{"formula": "Ti(CH3NCH2)(N(CH3)2) adsorbed on Si/Ti-terminated C54-TiSi2(131) (axes a < b < c)", "xc": "rev-vdW-DF2", "net adsorbate charge (Bader partitioning of the electron density) [e]": 0.00, "work function change upon adsorption at one adsorbate per 1.11 nm² [eV]": -0.74, "highest adsorbate normal-mode frequency (harmonic approximation) [1/cm]": 3012}
{"formula": "CH3CCH* on Si-terminated CoSi2(111)", "xc": "RPBE//rev-vdW-DF2", "remark": "the same calculation in rev-vdW-DF2 missed its lab check", "E_ads (negative if bound) [eV]": -1.51, "formation energy relative to CH4(g) and H2(g) [eV]": 3.46}